DFT results

RhF6 on Rh(111) with 6.0 preadsorbed NH per nm², supercell area of 1.01 nm² by rev-vdW-DF2 (remark: the layer rearranges into a higher form than its reference, and a lower one may exist) → shortest F–Rh bond length between adsorbate and surface 2.11 Å, maximum Rh-F bond length within the adsorbate 2.01 Å